r2SCAN predicts that Li₆MgTe₄ (P4̄m2) has a density ρ of 3.49 g/cm3, an energy relative to competing phases of 26 meV per atom and an atomisation energy per atom of 2.99 eV per atom.

r2SCAN gives TaGaAl₂ (I4̄m2) a shear modulus G of 109 GPa and an elastic modulus of 262 GPa.